First-principles data

formula, case, theory, remark, result
amorphous InZnO_x (In/Zn = 1/2), "O atom (neighbours Zn at 1.97 Å (which has 4 O), Zn at 1.97 Å (5 O), In at 2.16 Å (5 O), In at 2.21 Å (5 O); 3.61 Å from the defect) at an O vacancy (charge +2; the missing O was bonded to 2 In and 2 Zn; nearest metals Zn at 2.1 Å, Zn at 2.3 Å, In at 2.4 Å, In at 2.4 Å and Zn at 2.8 Å)", r2SCAN, such values missed their lab check; a learned potential made the glass; includes a lasting rearrangement of the glass, quadrupole coupling C_Q of ¹⁷O 1.87 MHz; field-gradient asymmetry η 0.64
amorphous 1:2:1 indium-gallium-zinc oxide, "O atom (bonded to 3 Ga and 1 Zn at 1.94 to 2.06 Å), non-defective cell, melt-quench realization 8", r²SCAN with semicore states, such values missed their lab check; a learned potential made the glass, quadrupole coupling C_Q of ¹⁷O 2.95 MHz